DFT results

Within r²SCAN, Cd16ReSi15N32 (space group P1) is found to have a K_0 of 179 GPa. Ga3AlSe4 (space group P63mc) was studied in r²SCAN+D4, where its K_0 equals 30 GPa. Ba12V4O19 (space group C2/m) was studied in r²SCAN, where its K_0 equals 74 GPa. Within r²SCAN, the zirconium telluride Zr7Te (space group Fm-3m) is found to have a K_0 of 96 GPa.